compound & system & theory & remark & harmonic wavenumber [cm-1] \\
\hline
OH-terminated α-cristobalite SiO$_2$(101) with 4.9 single Si-OH groups per nm² & band of the bend of OH bonded to Hf and Si (one mode per cell) at the reacting site after the step Si-O-H* + HfCl4 → Si-O-HfCl3* + HCl (earlier: SiCl4 binds at O-H and loses Cl as HCl, then H2O replaces the grafted group's Cl with OH, releasing HCl (three times)), computational cell 1.6 nm² in area & PBEsol & such values missed their lab check in r2SCAN+rVV10; the product may have lower forms & 1024 \\